First-principles data

CaCl<sub>4</sub>Ge [P4/nmm]
functional: DFT-LDA
remark: doubtful: it includes the strain energy of another functional's geometry
E<sub>form</sub>: -1.61 eV/atom

Cd<sub>4</sub>S<sub>6</sub>Sn [Cc]
functional: DFT-LDA
remark: doubtful: it includes the strain energy of another functional's geometry
E<sub>form</sub>: -0.55 eV/atom

Pb2TiRuO6 [P4/mmm]
functional: RPBE
remark: doubtful: it includes the strain energy of another functional's geometry
E<sub>form</sub>: -1.42 eV/atom

InSn<sub>3</sub> [Fm-3m]
functional: PET-MAD-S 1.6 (machine-learned potential)
E<sub>form</sub>: 0.18 eV/atom